Computed values

* LaYO₃(100) (Pnma)/BaTiO₃(110) (P4mm) interface: r2SCAN+rVV10 with HSE06 band edges valence offset (film less substrate) -0.362 eV, conduction offset (film less substrate) 2.71 eV